GaN (space group P6<sub>3</sub>mc, No. 186), WZ, isotropic in-plane tensile strain in (11-20), out-of-plane σ<sub>zz</sub> = 0; DFT (PBEsol); mean in-plane true stress σ<sub>∥</sub> (biaxial ε = 12%) 31.6 GPa
substitutional N on the O site in amorphous Ga-Zn-O (Ga:Zn = 1:5), in place of an O atom that had two Ga neighbors at 1.80 and 1.82 Å and one Zn neighbor at 1.96 Å; HSE06 (relaxed in HSE06) (remark: a learned potential made the glass; not checked against measurements, and a related check on crystals missed; one site in one model); trap depth E<sub>c</sub> − E<sub>t</sub> (0/-1) 0.69 eV; trap level E<sub>t</sub> − E<sub>v</sub> (0/-1) 1.90 eV
dissociation of adsorbed Ta(CH<sub>3</sub>)I<sub>4</sub> into adsorbed TaI<sub>4</sub> and CH<sub>3</sub> on the Al-terminated Al<sub>3</sub>Ta(110) surface; r²SCAN+rVV10//rev-vdW-DF2 (remark: the same calculation in rev-vdW-DF2 missed its lab check); activation energy from the adsorbed reactant 0.51 eV
Si(100)-(2×1) slab fully F-capped at the dimers, one F per dimer atom, etch step (*Ge)SiF3 + F2(g) → *GeF + SiF4(g) (F2 breaking the last Si-Ge back bond; once the site has reacted with 2 F2; Ge in place of two of the site's Si neighbours), periodic surface cell, 1.18 nm² in area; r²SCAN+rVV10; ZPE correction to the reaction energy (separated reactants → separated products) 0.05 eV
bare Mo(110), Ta atom (in C8H24N4Ta; bonded to 4 N, and to 2 Mo of the surface) of reacted Ta(NMe2)5 (split into C8H24N4Ta (on Mo) and C2H6N (on Mo)), coverage 0.89 per nm²; r²SCAN on r²SCAN+rVV10 geometries (remark: other products may be lower); net Bader charge of the tantalum atom in the ground state 1.86 e; Bader charge on Ta in the core-hole state, including the charge of the hole 1.32 e; Bader electrons gained by the adsorbate upon core-hole creation (overestimates the charge transfer) 1.25
the gas-phase ligand exchange IrH(CO)4 + AlCl3 → IrCl(CO)4 + AlHCl2; collision-limit rate theory on PW6B95-D3(BJ)//ωB97X-D3(BJ) (remark: not checked against measurements; no saddle was found, and the real rate may be far lower; one step's saddle wasn't found in DFT); log10 of an upper limit on the rate constant (cm³ molecule⁻¹ s⁻¹) at 100 °C in the high-pressure limit -29.7; log10 of an upper limit on the rate constant (cm³ molecule⁻¹ s⁻¹) at 200 °C in the high-pressure limit -25.3; log10 of an upper limit on the rate constant (cm³ molecule⁻¹ s⁻¹) at 300 °C in the high-pressure limit -22.5; log10 of an upper limit on the rate constant (cm³ molecule⁻¹ s⁻¹) at 400 °C in the high-pressure limit -20.5
adsorbate-free W (110) facet, Mo atom (in MoO2; bonded to 2 O, and to 3 W of the surface) of the adsorbed product of the step MoO2Cl* → MoO2* + Cl* (earlier: MoO2Cl2 dissociates at its bond to Cl), surface coverage 0.88 nm⁻²; PBEsol ΔSCF on r²SCAN+rVV10 geometries (remark: not checked against measurements; the product may have lower forms; less sure for a transition metal in a compound); work-function-corrected Mo 3d5/2 BE shift (adsorbate-free surface Φ added) relative to Mo coordinated by 2 O and 2 Cl in gas-phase MoO<sub>2</sub>Cl<sub>2</sub> -6.88 eV
amorphous InGaZnO<sub>4</sub> with a low mass density of 5.53 g cm⁻³, In atom (with a share of the trapped electrons; neighbours O at 2.22, 2.28, 2.34, 2.40 and 2.43 Å; nearest metal In at 3.03 Å; 2.95 Å from the defect) at interstitial H (charge -1; as a hydroxyl; nearest metals In at 2.6 Å, In at 2.7 Å, In at 2.9 Å, Ga at 3.1 Å and In at 3.3 Å); r2SCAN meta-GGA (remark: a learned potential made the glass; metals trap two of the electrons, and in HSE06 such forms are almost never as stable as charge +1); excess s-electron population in the atomic sphere over that of the same atom in the absence of the defect 0.15
β-Si<sub>3</sub>N<sub>4</sub>(0001) with 6.0 NH<sub>2</sub>/nm² and 6.0 NH/nm², band of the bend of NH bonded to two Si (the 2nd highest in wavenumber of 4 such; one mode per cell) at the reacting site after the step N-HfCl3* + NH3 → N-HfCl2(NH2)* + HCl (earlier: HfCl4 binds at N-H and loses Cl as HCl), computational cell 1.5 nm² in area; r²SCAN+rVV10 (remark: such values missed their lab check in r2SCAN+rVV10; the product may have lower forms); harmonic normal-mode frequency 1152 cm-1; vibrational wavenumber in the harmonic approximation with hydrogen exchanged for deuterium 992 cm-1
O<sub>3</sub>/Pd(111), clean surface, not dissociated, surface concentration 0.95E14 cm-2; r²SCAN+rVV10 (remark: at best metastable, as a reacted form is lower in r2SCAN+rVV10); deformation energy of the substrate 0.07 eV; adsorbate strain energy (distortion/interaction analysis) 0.84 eV; interaction energy between the distorted adsorbate and distorted surface -3.20 eV; nonlocal vdW term of the adsorption energy -0.27 eV; zero-point energy change upon adsorption (ΔZPE) 0.02 eV; ω<sub>max</sub> of the adsorbate (harmonic) 823 cm-1
first intermediate in the aqueous cleavage of the Si-Si bond of Si(BH3⁻)(SiH3)(OH)-SiH3 (a cluster model of silicon with boron) by OH⁻, 3 further explicit waters, etchant at 1 mol/L, associative path; at this point: adduct; ωB97M-V/SMD//B3LYP-D4 (remark: continuum solvation is poor at so high a charge); WBI of the Si–Si bond to the leaving group 0.66; intrinsic atomic orbital (IAO) charge on the Si center 0.89 e; IAO-derived partial atomic charge on the Si being displaced 0.08 e
MgO, In atom occupying a Mg lattice site, defect charge +1, concentration 1e20 cm⁻³, carrier-phonon scattering not included; r²SCAN + T-matrix and Boltzmann transport (remark: this method missed its lab check on dopants that give free carriers); average defect scattering rate of 2 THz phonons from mass contrast alone 2.0 ns⁻¹; average defect scattering rate of 3 THz phonons from mass contrast alone 24 ns⁻¹; average defect scattering rate of 4 THz phonons from mass contrast alone 320 ns⁻¹; average defect scattering rate of 6 THz phonons from mass contrast alone 74 ns⁻¹; average defect scattering rate of 8 THz phonons from mass contrast alone 29 ns⁻¹; average defect scattering rate of 12 THz phonons from mass contrast alone 21 ns⁻¹
HfSe<sub>2</sub>/Ga<sub>2</sub>Se<sub>3</sub> heterobilayer with polar α-In<sub>2</sub>Se<sub>3</sub>-type Ga<sub>2</sub>Se<sub>3</sub>, (1×1)/(1×1) heterostructure, polar layer lattice-matched by strain and polarized away from the HfSe<sub>2</sub> on its six-coordinate side; rev-vdW-DF2 (remark: not checked against measurements); calculated band gap E<sub>g</sub> 0.44 eV
dimerized Ge(100)-(2×1) with each dimer atom's dangling bond saturated by one H, ordered monolayer of the alkene C6H12 (Ge-H* + R-CH=CH2 → Ge-CH2CH2R*, R = butyl), 3.13 molecules/nm², 1 per cell; r²SCAN+rVV10 on rev-vdW-DF2 geometries (remark: not checked against measurements); monolayer formation energy per molecule from the uncoated substrate and the vapor (negative values favorable) -1.73 eV
4H-SiC(0001) surface with each topmost Si atom capped by one H atom, O atom (in OH; bonded to H, and to Si of the surface; donating an H bond to O) of reacted H2O2 (split into OH (with H from the slab, on Si) and H2O (with no bond to the surface)), surface coverage 1.02 nm⁻²; r²SCAN ΔSCF on r²SCAN+rVV10 geometries (remark: not checked against measurements; other products may be lower); O 1s BE shift (ref. O bound to H and O in H<sub>2</sub>O<sub>2</sub> gas) -4.28 eV; initial-state part of the O 1s shift (relative to O bonded to H and O in gaseous H2O2) -1.72 eV; final-state (screening) part of the O 1s shift (relative to O bonded to H and O in gaseous H2O2) -2.56 eV
a-In–Ga–Zn–O with cation ratio In:Ga:Zn = 3:1:2, O atom (bonded to 3 In and 1 Zn at 1.92 to 2.40 Å), quenched structure 1, no defects; r²SCAN with semicore states (remark: such values missed their lab check; a learned potential made the glass); ¹⁷O quadrupolar coupling constant C_Q -2.51 MHz